{"formula": "c-indium oxide", "case": "bismuth on the indium site, charge +1, spin 1/2, on the In site with 6 O at a mean 2.19 Å, about C2 symmetry, nucleus: In with 6 O at 2.12 to 2.26 Å, 3.42 Å from the atom with the most spin, mean of 2 alike", "xc": "HSE06", "remark": "the isotropic part lacks core polarization", "isotropic part of the ¹¹⁵In hyperfine interaction [MHz]": -13.6, "¹¹⁵In anisotropic HF coupling A_aniso (A∥ = A_iso + 2A_aniso) [MHz]": 0.18}